Simulation summary

Task: estimate the PBEsol ΔSCF on r2SCAN+rVV10 geometries result for an S atom (in F3S; bonded to 3 F, and to 3 Ir of the surface) of reacted SF4 (split into F3S (on Ir) and F (on Ir)) on bare Ir(111) slab (coverage 0.98 per nm²) (remark: its lab check passed, but had no case like this; other products may be lower).
Answer: S 2p3/2 core-level binding energy (CLBE, Fermi-level reference, aligned to one measured peak) 166.04 eV

Q: What does PBEsol ΔSCF on r2SCAN+rVV10 geometries give for an S atom (in CH3O3S; bonded to 3 O and C) of reacted MeSO3H (split into CH3O3S (on Mo) and H (on O)) on Mo(110) slab with a p(2×1) array of O adatoms in threefold-coordinated hollows (½ monolayer) (coverage 0.89 per nm²) (remark: its lab check passed, but had no case like this; other products may be lower)?
A: The S 2p3/2 core-level binding energy (CLBE, Fermi-level reference, aligned to one measured peak) is 168.30 eV.

Task: estimate the HSE06 ΔSCF on r2SCAN+rVV10 geometries result for an S atom (in a molecule with no bond to the surface; bonded to H and C; accepting an H bond from O) of intact adsorbed EtSH on OH-terminated amorphous SiO2 (4.1 OH nm⁻²) (coverage 0.69 per nm²) (remark: its lab check passed, but had no case like this; one small patch, and a learned potential made the glass; the surface is metastable, as it has a lower form).
Answer: S 2p3/2 binding energy (referenced to the vacuum level of the adsorbate-free surface, calibrated to one measured line) 169.11 eV

Q: What does HSE06 ΔSCF on r2SCAN+rVV10 geometries give for an S atom (bonded to 2 O) of intact adsorbed SO2 on unpassivated silicon (100) in the p(2×2) tilted-dimer structure (coverage 0.85 per nm²) (remark: its lab check passed, but had no case like this; less sure, as electrons probably drifted into a level that the hole pulls down)?
A: The S 2p3/2 binding energy (referenced to the vacuum level of the adsorbate-free surface, calibrated to one measured line) is 169.61 eV.

Q: What does PBEsol ΔSCF on r2SCAN+rVV10 geometries give for an S atom (in C2H5S; bonded to C, and to Al of the surface; accepting 2 H bonds from O) of the adsorbed product of the step OH* + EtSH → SEt* + H2O on hydroxylated alpha-phase Al2O3 (0001) with 15.3 × 10¹⁴ bridging OH groups per cm² (coverage 0.73 per nm²) (remark: its lab check passed, but had no case like this; the product may have lower forms)?
A: The S 2p3/2 binding energy (referenced to the vacuum level of the adsorbate-free surface, calibrated to one measured line) is 165.49 eV.

Q: What does PBEsol ΔSCF on r2SCAN+rVV10 geometries give for an S atom (bonded to 2 Ru and Al of the surface) of reacted COS (split into CO (on Ru) and S (on Al and Ru)) on clean RuAl(110) (coverage 1.00 per nm²) (remark: its lab check passed, but had no case like this; other products may be lower)?
A: The S 2p3/2 core-level binding energy (CLBE, Fermi-level reference, aligned to one measured peak) is 161.50 eV.

Task: estimate the HSE06 ΔSCF on r2SCAN+rVV10 geometries result for an S atom (bonded to H and C, and to Hf of the surface; donating an H bond to O) of intact adsorbed HexSH on (-111)-oriented monoclinic HfO2 after surface hydroxylation (2.3 × 10¹⁴ terminal and 2.3 × 10¹⁴ bridging OH groups/cm²) (coverage 0.76 per nm²) (remark: its lab check passed, but had no case like this).
Answer: S 2p3/2 binding energy (referenced to the vacuum level of the adsorbate-free surface, calibrated to one measured line) 168.33 eV

Q: What does RPBE ΔSCF on r2SCAN+rVV10 geometries give for an S atom (in CHOS; bonded to C, and to 3 Ru of the surface) of reacted COS (turned into CHOS (with H from the slab, on Ru)) on (0001) surface of ruthenium with every fcc hollow occupied by one hydrogen atom (coverage 0.99 per nm²) (remark: its lab check passed, but had no case like this; other products may be lower)?
A: The S 2p3/2 core-level binding energy (CLBE, Fermi-level reference, aligned to one measured peak) is 162.27 eV.